compound & space group & case & functional & Seebeck coefficient α with DOS-proportional scattering at an n-type doping level of 10²¹ cm⁻³ and 600 K [μV K⁻¹] & S (p-type, 10²¹ cm⁻³, 600 K, 1/τ ∝ DOS) [μV K⁻¹] \\
\hline
cubic TiAg3TlSe4 & P-43m, #215 & - & scattering in proportion to the density of states in r²SCAN with spin-orbit coupling & -84 & 83 \\
Cs2Ni3S4 & Fddd & temperature: 600, bands: hse06, doping: 21 & Boltzmann transport with scattering in proportion to the density of states (r²SCAN's bands fitted to HSE06's, with spin-orbit coupling) & -118 & 102 \\